1. Ag1 Cu1 K4 Sb2 (C2/m, no. 12): DFT (PBEsol) CBM effective mass 0.39 m0